Simulation summary

Within DFT (r2SCAN), tetragonal Sr2AgIn3Al4 (P-4m2, tetragonal) is found to have a mean atomic volume of 24 Å^3/atom. monoclinic ZIS (P2/m, monoclinic) was studied in r2SCAN+rVV10, where its in-plane electron effective mass equals 0.20 m0, its density of states effective mass for electrons equals 0.20 m0, its effective density of states for electrons at T = 300 K equals 2.3e+18 cm^-3, its splitting between the lowest and second-lowest conduction bands equals 0.27 eV, its hole effective mass equals 0.91 m0 and its hole eff. mass (in-plane) equals 3.6 m0. orthorhombic NbNi4In (Cmcm, orthorhombic) was studied in DFT (r2SCAN), where its ⟨q_Bader⟩(Nb) equals 1.27 e, its ⟨q_Bader⟩(Ni) equals -0.43 e and its ⟨q_Bader⟩(In) equals 0.45 e. Within DFT (r2SCAN), trigonal ScZrCSe (P-3m1, trigonal) is found to have a N(E_F) of 0.24 per eV per atom. Within r2SCAN+U, Fr3CoF6 (P-1) is found to have a m_h* at 18° from [1−1−1] of 38 m0. monoclinic Pd2Cu2Au (C2/m, monoclinic) was studied in DFT (r2SCAN), where its unscreened intraband plasma energy equals 5.49 eV, its minimum unscreened plasma energy over polarizations equals 5.26 eV, its plasmonic quality factor −ε_1/ε_2 at 633 nm equals 0.50, its solar energy absorption of an opaque layer equals 34 %, its T_vis of a 10 nm film equals 28 % and its spectral width of the indefinite-permittivity range equals 0.00 eV. Within r2SCAN+U, Ce2Zr2O7 (Fd-3m) is found to have a second-order elastic constant C11 of 284 GPa, a second-order elastic constant C12 of 113 GPa and a second-order elastic constant C44 of 78.3 GPa. Within DFT (r2SCAN), monoclinic Ta4BC (P2/m, monoclinic) is found to have a ⟨q_Bader⟩(Ta) of 0.93 e, a ⟨q_Bader⟩(B) of -1.76 e and a ⟨q_Bader⟩(C) of -1.98 e. Within DFT (r2SCAN), monoclinic SrPt2InGe (P2_1/m, monoclinic) is found to have a 5d orbital population per Pt atom (occupied states) of 9.1, a mean energy of the filled platinum 5d states measured from the Fermi level of -3.47 eV, a 5s orbital population per In atom (occupied states) of 1.2, a mean energy of the filled indium 5s states measured from the Fermi level of -5.80 eV, a 5p orbital population per In atom (occupied states) of 2.2 and a mean energy of the filled indium 5p states measured from the Fermi level of -3.24 eV. Within DFT (r2SCAN), orthorhombic RhIrPt2 (Pmm2, orthorhombic) is found to have a N(E_F) of 1.27 per eV per atom. tetragonal Ba3Sc2O6 (I4/mmm, tetragonal) was studied in DFT (r2SCAN), where its ⟨q_Bader⟩(Ba) equals 1.53 e, its ⟨q_Bader⟩(Sc) equals 1.99 e and its ⟨q_Bader⟩(O) equals -1.43 e. Within DFT (r2SCAN), orthorhombic plutonium monosilicide (Pnma, orthorhombic) is found to have a μ_Pu of 5.08 μB and a μ_Si of -0.05 μB. Within r2SCAN + spin-orbit coupling, triclinic CaGa2(SeO3)4 (P-1, triclinic) is found to have a r2SCAN band gap with spin-orbit coupling of 4.68 eV. Within DFT (r2SCAN), scheelite-type SrMoO4 (I41/a) is found to have a ΔE(VB1–VB2) of 0.00 eV. cubic MnNiRuSn (F-43m, cubic) was studied in DFT (r2SCAN), where its colour parameter L* equals 75, its color coordinate a* equals 0.00, its CIELAB b* equals 4 and its C* (CIELAB color) equals 4. monoclinic K3Na2AgF9 (C2/m, monoclinic) was studied in hybrid DFT (HSE06), where its largest absolute integrated magnetization in any Ag atomic sphere equals 0.42 μB and its largest absolute integrated magnetization in any F atomic sphere equals 0.16 μB. SmBiO4 (C2/c) was studied in r2SCAN shifted to the HSE06 gap, where its refractive index in the long-wavelength limit equals 2.22, its high-frequency dielectric constant equals 4.92, its refractive index n (λ = 589 nm) equals 2.37, its birefringence Δn at long wavelengths equals 0.089, its refractive-index anisotropy at 589 nm equals 0.092 and its direct absorption onset at α = 1 μm⁻¹ equals 2.41 eV. Gd3CdAlS7 (P63) was studied in DFT (r2SCAN), where its magnetic moment per atom equals 0.0 μ_B/atom. Within r2SCAN shifted to the HSE06 gap, triclinic Y2GeO4(CO3) (P-1, triclinic) is found to have a direct absorption onset at α = 1 μm⁻¹ of 6.60 eV, a calculated onset energy in excess of the band gap E_g of 0.36 eV, a direct absorption onset at α = 10 μm⁻¹ of 7.40 eV, an α_dir(589 nm) of 0.00 per μm and a photovoltaic efficiency limit of a 0.5 μm film from direct optical transitions of 0.0 %. Within DFT (r2SCAN), monoclinic Ti2W2C3 (C2/m, monoclinic) (remark: metallic, and in good metals electrons carry most of the heat) is found to have a Pugh's ratio B/G of 1.58, a speed of longitudinal sound waves of 6.77 km s⁻¹, a transverse acoustic velocity of 3.97 km s⁻¹, a v_m of 4.40 km s⁻¹, a characteristic Debye temperature Θ of 584 K and a minimum lattice thermal conductivity κ_min of 1.6 W/mK. monoclinic Hf2Mo2C3 (C2/m, monoclinic) was studied in DFT (r2SCAN), where its imaginary part of the dielectric constant due to interband transitions at 0.5 eV equals 46, its imaginary part of the dielectric constant due to interband transitions at 0.75 eV equals 26, its imaginary part of the dielectric constant due to interband transitions at 1 eV equals 20, its imaginary part of the dielectric constant due to interband transitions at 1.25 eV equals 18, its imaginary part of the dielectric constant due to interband transitions at 1.5 eV equals 16 and its imaginary part of the dielectric constant due to interband transitions at 2 eV equals 18. monoclinic TlSeS (C2, monoclinic) was studied in r2SCAN+rVV10, where its density of states effective mass for electrons equals 0.75 m0, its effective density of states for electrons at T = 300 K equals 1.6e+19 cm^-3, its splitting between the lowest and second-lowest conduction bands equals 0.99 eV, its hole effective mass equals 0.42 m0, its hole DOS mass m_dh equals 0.66 m0 and its effective density of states in the valence band at 300 K equals 1.3e+19 cm^-3. rhombohedral Pu(NO2)3 (R3m, rhombohedral) was studied in r2SCAN+U, where its maximum local spin magnetic moment μ_spin within a sphere equals 4.52 μB. Within DFT (r2SCAN), MgSiB (R3m) is found to have a bulk modulus of 101 GPa. Within DFT (r2SCAN), Nb5Cr4Ru (P4/mmm) is found to have a magnetization of 0.17 T and a spin polarization ratio at the Fermi level of -54 %. Hf6PtBi2 (P-62m) was studied in DFT (r2SCAN), where its ρ × λ (worst axis) equals 90.1 ×10⁻¹⁶ Ω m². tetragonal La3Cu2Ag (P4/mmm, tetragonal) was studied in DFT (r2SCAN), where its colour parameter L* equals 76, its color coordinate a* equals -1, its CIELAB b* equals -1 and its C* (CIELAB color) equals 2. Within r2SCAN+rVV10, Tl2AgIrCl6 (Fm-3m) is found to have a density of states effective mass for electrons of 0.85 m0, an effective density of states for electrons at T = 300 K of 1.9e+19 cm^-3, a splitting between the lowest and second-lowest conduction bands of 1.99 eV, a hole effective mass of 3.7 m0, a hole DOS mass m_dh of 17 m0 and an effective density of states in the valence band at 300 K of 1.7e+21 cm^-3. Within r2SCAN+rVV10, tetragonal HgSnBi2 (P4/mmm, tetragonal) is found to have a distance between the nearest mercury and bismuth atoms of 3.35 Å and a distance between the nearest tin and bismuth atoms of 3.35 Å. Within DFT (r2SCAN), monoclinic Li2SeO4·H2O (P2_1, monoclinic) is found to have an effective mass of holes at 4° to the bc-plane normal of 16 m0, a hole effective mass along the b axis of 27 m0 and a hole effective mass at 4 degrees from the crystallographic c direction of 31 m0. Within DFT (r2SCAN), Zr2Zn3Al (Pmm2) is found to have a Re(ε) at 633 nm of 3.2 and an imaginary permittivity ε″ at 633 nm of 18. Within DFT (r2SCAN), tetragonal ZrCr2Al5 (I4/mmm, tetragonal) is found to have a second-order elastic constant C11 of 217 GPa, a second-order elastic constant C12 of 31.2 GPa, a second-order elastic constant C13 of 77.0 GPa, a second-order elastic constant C33 of 163 GPa, a second-order elastic constant C44 of 108 GPa and a second-order elastic constant C66 of 76.7 GPa.